{"compound": "C3H5AuClN", "space_group": "P21/m", "method": "HSE06+D3(BJ)", "computed minimum direct energy gap [eV]": 4.903, "directionally averaged hole effective mass (harmonic mean) [mₑ]": 3.769, "arithmetic mean of the Voigt and Reuss shear moduli [GPa]": 3.82, "isotropic Young's modulus in the Voigt–Reuss–Hill (VRH) scheme [GPa]": 10.07, "VRH Poisson's ratio": 0.318}
{"compound": "MgZnHg4S2Se4", "space_group": "Cm", "method": "hybrid DFT (HSE06)", "computed minimum direct energy gap [eV]": 1.024}